Computed values

Formula & Space group & Case & Method & Remark & Lattice thermal conductivity within one 100 nm grain (a) [W/(m K)] & Lattice thermal conductivity within one 100 nm grain (b) [W/(m K)] & Lattice thermal conductivity within one 100 nm grain (c) [W/(m K)] \\
\hline
Ca3Zn2P4 & C2/m & at 300 K & r²SCAN & - & 2.4 & 3.6 & 2.3 \\
Ta6S & C2/c & at 300 K & r²SCAN & metallic, and in good metals electrons carry most of the heat; the lattice part leaves out scattering by electrons, so may be too high & 3.8 & 5.0 & 3.4 \\
YCuS2 & P2/m & at 300 K & r²SCAN & - & 1.3 & 2.2 & 1.4 \\
MgAl2Te2Se2 & P1 & at 300 K & r2SCAN+rVV10 & - & 2.9 & 3.1 & 3.9 \\
orthorhombic AlP$_{3}$Si & Pnma, orthorhombic & temperature: 600 K & r²SCAN & - & 4.1 & 4.0 & 3.3 \\
rhombohedral CaMg$_{2}$O$_{6}$Te & R3, rhombohedral & temperature: 300 K & r²SCAN & - & 4.8 & 4.8 & 4.1 \\
pyroxene CoGe$_{2}$O$_{6}$Sr & - & temperature: 300 K & r2SCAN+U & - & 3.4 & 2.9 & 3.8 \\
rhombohedral Ba$_{2}$C$_{6}$CaN$_{6}$O$_{6}$ & R$\bar{3}$, rhombohedral & temperature: 600 K & r²SCAN & - & 1.4 & 1.4 & 0.96 \\
CuAuSe2S2 & P21/m & at 600 K & r²SCAN & - & 0.78 & 2.0 & 2.1 \\
hexagonal AlCOSc & P6$_{3}$mc, hexagonal & temperature: 600 K & r²SCAN & - & 9.1 & 9.1 & 6.8 \\
tetragonal Ga$_{2}$SiTe & I$\bar{4}$2d, tetragonal & temperature: 300 K & r2SCAN+rVV10 & - & 5.8 & 5.8 & 4.5 \\
monoclinic Au$_{2}$LaO$_{4}$ & C2/c, monoclinic & temperature: 600 K & r²SCAN & - & 3.0 & 3.2 & 3.0 \\